Computed values

Within r2SCAN, MgSnP₂O₇ (P1̄) is found to have an electron occupation of the 5s subshell per tin atom of 1.7, an occupied Sn 5s band center relative to the valence band maximum of -3.62 eV, an electron occupation of the 5p subshell per tin atom of 1.0, an occupied Sn 5p band center relative to the valence band maximum of -4.48 eV, an electron occupation of the 3p subshell per phosphorus atom of 1.1 and an occupied P 3p band center relative to the valence band maximum of -6.84 eV.
Within r2SCAN, BaZr(IO₃)₆ (P1̄) is found to have an electron occupation of the 5p subshell per barium atom of 6.0, an occupied Ba 5p band center relative to the valence band maximum of -9.85 eV, an electron occupation of the 4d subshell per zirconium atom of 1.7, an occupied Zr 4d band center relative to the valence band maximum of -3.56 eV, an electron occupation of the 5p subshell per iodine atom of 2.2 and an occupied I 5p band center relative to the valence band maximum of -4.85 eV.
Within r2SCAN, V₁₂FeGe₃ (Pmmm) is found to have an electron occupation of the 4p subshell per germanium atom of 3.3 and a DOS-weighted average of E − E_F over occupied Ge 4p states of -3.76 eV.
Zr2AsP (P63/mmc) was studied in r2SCAN, where its electron occupation of the 3p subshell per phosphorus atom equals 3.7 and its DOS-weighted average of E − E_F over occupied P 3p states equals -4.20 eV.
V4ZnGeN2 (P-6m2) was studied in r2SCAN, where its electron occupation of the 4p subshell per germanium atom equals 2.8, its DOS-weighted average of E − E_F over occupied Ge 4p states equals -4.04 eV, its electron occupation of the 2p subshell per nitrogen atom equals 4.1 and its DOS-weighted average of E − E_F over occupied N 2p states equals -6.48 eV.
Within r²SCAN+rVV10, C₂₇H₂₈AsI₂PPd (P1) is found to have an electron occupation of the 3p subshell per phosphorus atom of 2.8, an electron occupation of the 1s subshell per hydrogen atom of 0.7, an occupied H 1s band center relative to the valence band maximum of -5.76 eV, an electron occupation of the 5p subshell per iodine atom of 5.5 and an occupied I 5p band center relative to the valence band maximum of -1.01 eV.
Ba₃MnSb₂O₉ (P3̄m1) was studied in r²SCAN+U, where its electron occupation of the 5p subshell per barium atom equals 5.9, its occupied Ba 5p band center relative to the valence band maximum equals -11.67 eV, its electron occupation of the 3d subshell per manganese atom equals 5.2, its occupied Mn 3d band center relative to the valence band maximum equals -2.48 eV, its electron occupation of the 5s subshell per antimony atom equals 0.7 and its occupied Sb 5s band center relative to the valence band maximum equals -9.27 eV.
C18H9Cl3N6O3 (P-1) was studied in r²SCAN+rVV10, where its electron occupation of the 2p subshell per carbon atom equals 2.5, its occupied C 2p band center relative to the valence band maximum equals -5.33 eV, its electron occupation of the 1s subshell per hydrogen atom equals 0.7, its occupied H 1s band center relative to the valence band maximum equals -5.92 eV, its electron occupation of the 2p subshell per oxygen atom equals 4.2 and its occupied O 2p band center relative to the valence band maximum equals -4.96 eV.
Within r2SCAN, YPt₂Ge (Cmcm) is found to have an electron occupation of the 4p subshell per germanium atom of 2.9 and a DOS-weighted average of E − E_F over occupied Ge 4p states of -4.27 eV.
Sc6NiSb2 (P-62m) was studied in r2SCAN, where its electron occupation of the 5p subshell per antimony atom equals 4.0 and its DOS-weighted average of E − E_F over occupied Sb 5p states equals -3.42 eV.
V₂Ni₃Ga (Cmmm) was studied in r2SCAN, where its electron occupation of the 4p subshell per gallium atom equals 2.7 and its DOS-weighted average of E − E_F over occupied Ga 4p states equals -3.88 eV.
LiZr₂(PO₄)₃ (R3̄c) was studied in r2SCAN, where its electron occupation of the 4d subshell per zirconium atom equals 1.7, its occupied Zr 4d band center relative to the valence band maximum equals -3.98 eV, its electron occupation of the 3p subshell per phosphorus atom equals 1.0, its occupied P 3p band center relative to the valence band maximum equals -5.09 eV, its electron occupation of the 2p subshell per oxygen atom equals 5.0 and its occupied O 2p band center relative to the valence band maximum equals -2.75 eV.
Na₃SrEu₂Bi₃ (Amm2) was studied in r²SCAN+rVV10, where its electron occupation of the 5d subshell per europium atom equals 1.3, its electron occupation of the 4f subshell per europium atom equals 7.0, its occupied Eu 4f band center relative to the valence band maximum equals -0.13 eV, its electron occupation of the 6s subshell per bismuth atom equals 1.7, its occupied Bi 6s band center relative to the valence band maximum equals -10.55 eV and its electron occupation of the 6p subshell per bismuth atom equals 4.4.
Within r²SCAN+rVV10, AuMo₆Te₆ (C2) is found to have an electron occupation of the 5p subshell per tellurium atom of 4.3 and a DOS-weighted average of E − E_F over occupied Te 5p states of -2.87 eV.
Within r²SCAN+rVV10, C₄H₆CuN₆Na₂O₄ (P2/c) is found to have an electron occupation of the 3d subshell per copper atom of 9.3, an occupied Cu 3d band center relative to the valence band maximum of -2.12 eV, an electron occupation of the 2p subshell per carbon atom of 2.5, an occupied C 2p band center relative to the valence band maximum of -5.50 eV, an electron occupation of the 2p subshell per oxygen atom of 4.8 and an occupied O 2p band center relative to the valence band maximum of -3.92 eV.
Within r2SCAN, Ag₅AuF₆ (C2/m) is found to have an electron occupation of the 4d subshell per silver atom of 9.9, an occupied Ag 4d band center relative to the valence band maximum of -1.83 eV, an electron occupation of the 5d subshell per gold atom of 9.4, an occupied Au 5d band center relative to the valence band maximum of -2.86 eV, an electron occupation of the 2p subshell per fluorine atom of 5.7 and an occupied F 2p band center relative to the valence band maximum of -4.30 eV.
Within r2SCAN, AgVTeO5 (P21/c) is found to have an electron occupation of the 5p subshell per tellurium atom of 1.8, an occupied Te 5p band center relative to the valence band maximum of -4.99 eV, an electron occupation of the 2p subshell per oxygen atom of 4.9 and an occupied O 2p band center relative to the valence band maximum of -3.23 eV.
BaLaGaS₄ (P2₁/m) was studied in r²SCAN+rVV10, where its electron occupation of the 5p subshell per barium atom equals 6.0, its occupied Ba 5p band center relative to the valence band maximum equals -12.48 eV, its electron occupation of the 5d subshell per lanthanum atom equals 1.7, its electron occupation of the 4f subshell per lanthanum atom equals 0.2, its occupied La 4f band center relative to the valence band maximum equals -1.57 eV and its electron occupation of the 4s subshell per gallium atom equals 0.9.
IrPd5Zn6 (Cmmm) was studied in r2SCAN, where its electron occupation of the 5d subshell per iridium atom equals 8.6, its DOS-weighted average of E − E_F over occupied Ir 5d states equals -2.65 eV, its electron occupation of the 4d subshell per palladium atom equals 9.6, its DOS-weighted average of E − E_F over occupied Pd 4d states equals -3.42 eV, its electron occupation of the 3d subshell per zinc atom equals 10 and its DOS-weighted average of E − E_F over occupied Zn 3d states equals -7.49 eV.
Within r²SCAN+rVV10, Ba₂ScUS₆ (P2₁/c) is found to have an electron occupation of the 5p subshell per barium atom of 6.0, an occupied Ba 5p band center relative to the valence band maximum of -12.18 eV, an electron occupation of the 3d subshell per scandium atom of 1.6, an electron occupation of the 6d subshell per uranium atom of 2.8, an electron occupation of the 5f subshell per uranium atom of 2.8 and an occupied U 5f band center relative to the valence band maximum of -0.93 eV.
ZnIn₂Te₂S₂ (C2) was studied in r²SCAN+rVV10, where its electron occupation of the 3d subshell per zinc atom equals 10, its occupied Zn 3d band center relative to the valence band maximum equals -6.90 eV, its electron occupation of the 5s subshell per indium atom equals 1.0, its occupied In 5s band center relative to the valence band maximum equals -6.37 eV, its electron occupation of the 5p subshell per indium atom equals 1.6 and its electron occupation of the 5s subshell per tellurium atom equals 1.8.
CsSn₄O₈ (I4/m) was studied in r2SCAN, where its electron occupation of the 5p subshell per cesium atom equals 5.9, its DOS-weighted average of E − E_F over occupied Cs 5p states equals -10.41 eV, its electron occupation of the 5s subshell per tin atom equals 0.8, its DOS-weighted average of E − E_F over occupied Sn 5s states equals -9.45 eV, its electron occupation of the 5p subshell per tin atom equals 0.9 and its DOS-weighted average of E − E_F over occupied Sn 5p states equals -7.38 eV.
C₆H₄AgN₃O₃ (P1̄) was studied in r²SCAN+rVV10, where its electron occupation of the 2p subshell per nitrogen atom equals 3.6, its occupied N 2p band center relative to the valence band maximum equals -4.92 eV, its electron occupation of the 1s subshell per hydrogen atom equals 0.6 and its occupied H 1s band center relative to the valence band maximum equals -7.17 eV.
Within r2SCAN, Gd3Si2S8Br (C2/c) is found to have an electron occupation of the 5d subshell per gadolinium atom of 1.7, an electron occupation of the 4f subshell per gadolinium atom of 7.1, an occupied Gd 4f band center relative to the valence band maximum of -4.60 eV, an electron occupation of the 3p subshell per silicon atom of 2.2, an electron occupation of the 3p subshell per sulfur atom of 4.7 and an occupied S 3p band center relative to the valence band maximum of -2.23 eV.
C₁₀H₈Cl₂N₂S₂Si (P1̄) was studied in r²SCAN+rVV10, where its electron occupation of the 2p subshell per carbon atom equals 2.7, its occupied C 2p band center relative to the valence band maximum equals -5.26 eV, its electron occupation of the 3p subshell per sulfur atom equals 4.2, its occupied S 3p band center relative to the valence band maximum equals -2.30 eV, its electron occupation of the 3p subshell per chlorine atom equals 5.5 and its occupied Cl 3p band center relative to the valence band maximum equals -2.34 eV.
Within r2SCAN, K₃TmSb₂O₆ (P3̄m1) is found to have an electron occupation of the 3p subshell per potassium atom of 6.0, an occupied K 3p band center relative to the valence band maximum of -12.37 eV, an electron occupation of the 5d subshell per thulium atom of 1.3, an occupied Tm 5d band center relative to the valence band maximum of -2.71 eV, an electron occupation of the 5s subshell per antimony atom of 1.3 and an occupied Sb 5s band center relative to the valence band maximum of -6.40 eV.
Within r2SCAN, BaRh₂Ge₂ (I4/mmm) is found to have an electron occupation of the 5p subshell per barium atom of 6.0, a DOS-weighted average of E − E_F over occupied Ba 5p states of -13.87 eV, an electron occupation of the 4d subshell per rhodium atom of 8.4, a DOS-weighted average of E − E_F over occupied Rh 4d states of -2.96 eV, an electron occupation of the 4s subshell per germanium atom of 1.5 and a DOS-weighted average of E − E_F over occupied Ge 4s states of -8.96 eV.
Within r2SCAN, NbFeRhZn (F-43m) is found to have an electron occupation of the 3d subshell per zinc atom of 9.9 and a DOS-weighted average of E − E_F over occupied Zn 3d states of -7.12 eV.
LaMn₂Si₂ (I4/mmm) was studied in r2SCAN, where its electron occupation of the 3p subshell per silicon atom equals 3.2 and its DOS-weighted average of E − E_F over occupied Si 3p states equals -3.16 eV.
Within r²SCAN+rVV10, Tl₂SrUS₄ (P2/m) is found to have an electron occupation of the 6s subshell per thallium atom of 1.9, an occupied Tl 6s band center relative to the valence band maximum of -4.99 eV, an electron occupation of the 6p subshell per thallium atom of 0.9, an electron occupation of the 6d subshell per uranium atom of 2.3, an electron occupation of the 5f subshell per uranium atom of 2.9 and an occupied U 5f band center relative to the valence band maximum of -0.94 eV.
Within r²SCAN+rVV10, C₁₄H₁₂BF₂NO₂ (Cc) is found to have an electron occupation of the 2p subshell per carbon atom of 2.7, an occupied C 2p band center relative to the valence band maximum of -5.09 eV, an electron occupation of the 1s subshell per hydrogen atom of 0.7, an occupied H 1s band center relative to the valence band maximum of -5.86 eV, an electron occupation of the 2p subshell per boron atom of 1.0 and an occupied B 2p band center relative to the valence band maximum of -7.40 eV.
CsV₃O₆(TeO₃)₂ (P6₃) was studied in r2SCAN, where its electron occupation of the 5p subshell per tellurium atom equals 1.8, its occupied Te 5p band center relative to the valence band maximum equals -4.07 eV, its electron occupation of the 2p subshell per oxygen atom equals 4.8 and its occupied O 2p band center relative to the valence band maximum equals -2.41 eV.